Calculated properties

We ran r2SCAN+rVV10 shifted to the HSE06 gap on rubidium indium bromide (RbInBr6) (P1) and found that its refractive index n (λ → ∞) is 1.98, its high-frequency relative permittivity is 3.94, its real part of the complex refractive index at 589 nm is 2.13, its Δn (long-wavelength limit) is 0.628, its Δn at 589 nm is 0.895 and its threshold energy for direct absorption of 1 per micrometer is 3.24 eV.
When barium indium fluoride (BaInF5) (C2/c) is calculated with r2SCAN shifted to the HSE06 gap, the refractive index n (λ → ∞) is 1.42, the high-frequency relative permittivity is 2.03, the real part of the complex refractive index at 589 nm is 1.43, the Δn (long-wavelength limit) is 0.009, the Δn at 589 nm is 0.010 and the Abbe value is 80.
We ran r2SCAN+rVV10 shifted to the HSE06 gap on Rb(NH3)2Cl (Ibam) and found that its refractive index n (λ → ∞) is 1.56, its high-frequency relative permittivity is 2.43, its real part of the complex refractive index at 589 nm is 1.57, its Δn (long-wavelength limit) is 0.005, its Δn at 589 nm is 0.005 and its Abbe value is 58.
We ran r2SCAN shifted to the HSE06 gap on silver chromium titanium sulfide (AgCrTiS4) (P2/m) and found that its refractive index n (λ → ∞) is 3.46, its high-frequency relative permittivity is 12.0, its real part of the complex refractive index at 589 nm is 3.57, its Δn (long-wavelength limit) is 0.374, its Δn at 589 nm is 1.085 and its threshold energy for direct absorption of 1 per micrometer is 1.01 eV.
We ran r2SCAN shifted to the HSE06 gap on NaIn(BF4)2 (P-3) and found that its refractive index n (λ → ∞) is 1.45, its high-frequency relative permittivity is 2.12, its real part of the complex refractive index at 589 nm is 1.47, its Δn (long-wavelength limit) is 0.001, its Δn at 589 nm is 0.000 and its Abbe value is 35.
We ran r2SCAN shifted to the HSE06 gap on sodium platinum fluoride (Na6PtF12) (P-1) and found that its refractive index n (λ → ∞) is 1.66, its high-frequency relative permittivity is 2.74, its real part of the complex refractive index at 589 nm is 2.25, its Δn (long-wavelength limit) is 0.508, its Δn at 589 nm is 1.702 and its threshold energy for direct absorption of 1 per micrometer is 2.14 eV.
We ran r2SCAN+rVV10 shifted to the HSE06 gap on C14H10N2O6V (P-1) and found that its refractive index n (λ → ∞) is 1.81, its high-frequency relative permittivity is 3.28, its real part of the complex refractive index at 589 nm is 1.86, its Δn (long-wavelength limit) is 0.461, its Δn at 589 nm is 0.521 and its Abbe value is 20.
We ran r2SCAN+rVV10 shifted to the HSE06 gap on Al2Se2S (C2/m) and found that its refractive index n (λ → ∞) is 2.38, its high-frequency relative permittivity is 5.68, its real part of the complex refractive index at 589 nm is 2.49, its Δn (long-wavelength limit) is 0.140, its Δn at 589 nm is 0.163 and its Abbe value is 17.
We ran r2SCAN+rVV10 shifted to the HSE06 gap on CuGa2Se3Cl (Cm) and found that its refractive index n (λ → ∞) is 2.48, its high-frequency relative permittivity is 6.13, its real part of the complex refractive index at 589 nm is 2.73, its Δn (long-wavelength limit) is 0.082, its Δn at 589 nm is 0.193 and its threshold energy for direct absorption of 1 per micrometer is 2.00 eV.
When rubidium silver molybdenum chloride (RbAgMoCl6) (P312) is calculated with r2SCAN+U+rVV10 shifted to the HSE06 gap, the refractive index n (λ → ∞) is 1.98, the high-frequency relative permittivity is 3.90, the real part of the complex refractive index at 589 nm is 1.88, the Δn (long-wavelength limit) is 0.273, the Δn at 589 nm is 0.069 and the threshold energy for direct absorption of 1 per micrometer is 1.31 eV.
When KBaBi intermetallic (P6_3/mmc) is calculated with r2SCAN+rVV10 shifted to the HSE06 gap, the refractive index n (λ → ∞) is 3.08, the high-frequency relative permittivity is 9.46, the real part of the complex refractive index at 589 nm is 3.75, the Δn (long-wavelength limit) is 0.112, the Δn at 589 nm is 0.033 and the threshold energy for direct absorption of 1 per micrometer is 1.14 eV.
When Cs3Te2S (P-62m) is calculated with r2SCAN+rVV10 shifted to the HSE06 gap, the refractive index n (λ → ∞) is 2.01, the high-frequency relative permittivity is 4.03, the real part of the complex refractive index at 589 nm is 2.14, the Δn (long-wavelength limit) is 0.406, the Δn at 589 nm is 0.570 and the threshold energy for direct absorption of 1 per micrometer is 3.22 eV.
We ran r2SCAN shifted to the HSE06 gap on AcMnIO6 (P312) and found that its refractive index n (λ → ∞) is 1.86, its high-frequency relative permittivity is 3.46, its real part of the complex refractive index at 589 nm is 1.90, its Δn (long-wavelength limit) is 0.043, its Δn at 589 nm is 0.050 and its threshold energy for direct absorption of 1 per micrometer is 3.11 eV.
When Ba3Cr2MoO9 (P63/mmc) is calculated with r2SCAN+U shifted to the HSE06 gap, the refractive index n (λ → ∞) is 2.37, the high-frequency relative permittivity is 5.64, the real part of the complex refractive index at 589 nm is 2.60, the Δn (long-wavelength limit) is 0.053, the Δn at 589 nm is 0.099 and the threshold energy for direct absorption of 1 per micrometer is 2.61 eV.
We ran r2SCAN+U shifted to the HSE06 gap on MnTcO4F (C2/m) and found that its refractive index n (λ → ∞) is 2.05, its high-frequency relative permittivity is 4.22, its real part of the complex refractive index at 589 nm is 2.26, its Δn (long-wavelength limit) is 0.100, its Δn at 589 nm is 0.171 and its threshold energy for direct absorption of 1 per micrometer is 2.24 eV.
When CsTbZnTeSe2 (Cmcm) is calculated with r2SCAN+rVV10 shifted to the HSE06 gap, the refractive index n (λ → ∞) is 2.35, the high-frequency relative permittivity is 5.50, the real part of the complex refractive index at 589 nm is 2.51, the Δn (long-wavelength limit) is 0.140, the Δn at 589 nm is 0.198 and the Abbe value is 10.
We ran r2SCAN shifted to the HSE06 gap on barium hafnium niobium oxide (Ba3HfNb4O15) (P4bm) and found that its refractive index n (λ → ∞) is 2.15, its high-frequency relative permittivity is 4.60, its real part of the complex refractive index at 589 nm is 2.21, its Δn (long-wavelength limit) is 0.013, its Δn at 589 nm is 0.020 and its Abbe value is 25.
We ran r2SCAN shifted to the HSE06 gap on RaPbTeO6 (P312) and found that its refractive index n (λ → ∞) is 1.89, its high-frequency relative permittivity is 3.56, its real part of the complex refractive index at 589 nm is 1.94, its Δn (long-wavelength limit) is 0.068, its Δn at 589 nm is 0.078 and its Abbe value is 24.
We ran r2SCAN shifted to the HSE06 gap on CaPb(CO3)2 (R-3) and found that its refractive index n (λ → ∞) is 1.78, its high-frequency relative permittivity is 3.18, its real part of the complex refractive index at 589 nm is 1.81, its Δn (long-wavelength limit) is 0.179, its Δn at 589 nm is 0.192 and its Abbe value is 37.
When CsTeF5 (Pnma) is calculated with r2SCAN shifted to the HSE06 gap, the refractive index n (λ → ∞) is 1.53, the high-frequency relative permittivity is 2.35, the real part of the complex refractive index at 589 nm is 1.55, the Δn (long-wavelength limit) is 0.072, the Δn at 589 nm is 0.076 and the Abbe value is 51.
When titanium niobium oxide (TiNbO4) (P-1) is calculated with r2SCAN+U shifted to the HSE06 gap, the refractive index n (λ → ∞) is 2.36, the high-frequency relative permittivity is 5.57, the real part of the complex refractive index at 589 nm is 2.72, the Δn (long-wavelength limit) is 0.197, the Δn at 589 nm is 0.451 and the threshold energy for direct absorption of 1 per micrometer is 2.10 eV.
We ran r2SCAN shifted to the HSE06 gap on Ac2PaPuN6 (P21/c) and found that its refractive index n (λ → ∞) is 3.08, its high-frequency relative permittivity is 9.47, its real part of the complex refractive index at 589 nm is 3.63, its Δn (long-wavelength limit) is 0.036, its Δn at 589 nm is 0.061 and its threshold energy for direct absorption of 1 per micrometer is 2.20 eV.
When CaAsO2I (P21/m) is calculated with r2SCAN shifted to the HSE06 gap + spin-orbit coupling, the refractive index n (λ → ∞) is 2.07, the high-frequency relative permittivity is 4.30, the real part of the complex refractive index at 589 nm is 2.14, the Δn (long-wavelength limit) is 0.103, the Δn at 589 nm is 0.122 and the Abbe value is 22.
We ran r2SCAN+U shifted to the HSE06 gap on CrO(PO4) (Cc) and found that its refractive index n (λ → ∞) is 1.87, its high-frequency relative permittivity is 3.51, its real part of the complex refractive index at 589 nm is 1.93, its Δn (long-wavelength limit) is 0.072, its Δn at 589 nm is 0.077 and its Abbe value is 20.
We ran r2SCAN+U shifted to the HSE06 gap on cesium scandium vanadium fluoride (CsScVF6) (Imma) and found that its refractive index n (λ → ∞) is 1.50, its high-frequency relative permittivity is 2.26, its real part of the complex refractive index at 589 nm is 1.52, its Δn (long-wavelength limit) is 0.027, its Δn at 589 nm is 0.034 and its Abbe value is 26.
When PaPuMoO6 (P-31c) is calculated with r2SCAN shifted to the HSE06 gap, the refractive index n (λ → ∞) is 3.21, the high-frequency relative permittivity is 10.3, the real part of the complex refractive index at 589 nm is 0.88, the Δn (long-wavelength limit) is 0.120, the Δn at 589 nm is 0.587 and the threshold energy for direct absorption of 1 per micrometer is 1.03 eV.
We ran r2SCAN+rVV10 shifted to the HSE06 gap on Sr(SH)2 (P-3m1) and found that its refractive index n (λ → ∞) is 1.81, its high-frequency relative permittivity is 3.28, its real part of the complex refractive index at 589 nm is 1.86, its Δn (long-wavelength limit) is 0.019, its Δn at 589 nm is 0.031 and its Abbe value is 26.
We ran r2SCAN+U shifted to the HSE06 gap on Nd2Co(SO4)2(TeO3)2 (P-1) and found that its refractive index n (λ → ∞) is 1.81, its high-frequency relative permittivity is 3.27, its real part of the complex refractive index at 589 nm is 1.83, its Δn (long-wavelength limit) is 0.083, its Δn at 589 nm is 0.092 and its Abbe value is 42.
We ran r2SCAN+rVV10 shifted to the HSE06 gap on magnesium gallium aluminum telluride (MgGaAlTe4) (I-4) and found that its refractive index n (λ → ∞) is 2.64, its high-frequency relative permittivity is 6.97, its real part of the complex refractive index at 589 nm is 2.91, its Δn (long-wavelength limit) is 0.009, its Δn at 589 nm is 0.027 and its threshold energy for direct absorption of 1 per micrometer is 2.81 eV.
When V(SeO3)2 (P2_1/c) is calculated with r2SCAN+U shifted to the HSE06 gap, the refractive index n (λ → ∞) is 1.99, the high-frequency relative permittivity is 3.97, the real part of the complex refractive index at 589 nm is 2.08, the Δn (long-wavelength limit) is 0.150, the Δn at 589 nm is 0.181 and the threshold energy for direct absorption of 1 per micrometer is 2.60 eV.
We ran r2SCAN+rVV10 shifted to the HSE06 gap on barium copper scandium telluride (BaCuScTe3) (P2_1/m) and found that its refractive index n (λ → ∞) is 2.93, its high-frequency relative permittivity is 8.60, its real part of the complex refractive index at 589 nm is 3.74, its Δn (long-wavelength limit) is 0.240, its Δn at 589 nm is 0.988 and its threshold energy for direct absorption of 1 per micrometer is 1.51 eV.
When C14H20N2NaO2P (Cc) is calculated with r2SCAN+rVV10 shifted to the HSE06 gap, the refractive index n (λ → ∞) is 1.72, the high-frequency relative permittivity is 2.94, the real part of the complex refractive index at 589 nm is 1.77, the Δn (long-wavelength limit) is 0.177, the Δn at 589 nm is 0.225 and the Abbe value is 15.